Simulation summary

Formula & Space group & System & Method & Remark & ¹⁷⁷Hf Fermi contact hyperfine interaction [MHz] & Dipolar ¹⁷⁷Hf hyperfine coupling constant T (A∥ = a_iso + 2T) [MHz] \\
\hline
hafnium(IV) oxide & Pca21 & Si atom occupying a Hf lattice site next to a Si atom occupying a Hf lattice site, charge +1, spin 1/2, about C1 symmetry, nucleus: Hf with 7 O at 2.09 to 2.26 Å, 3.71 Å from the atom with the most spin & DD-PBE0 on HSE06 geometries & a lower, rearranged state exists; the electron may be partly the host's own; the isotropic part lacks core polarization & -4.20 & 0.23 \\